DFT results

| compound | space group | method | bulk modulus [GPa] | lab value |
|---|---|---|---|---|
| Cs2NiO2 | I4/mmm | DFT (PBEsol) | 26 | - |
| PbSnBa2O6 | P4/mmm, tetragonal | DFT (PBEsol) | 128 | - |
| beta-tin Ge | I41/amd | DFT (PBE) | 65 | Ge (Fd-3m): bulk modulus 77 GPa (298 K) |
| NiGe | Pm-3m, cubic | DFT-LDA | 167 | - |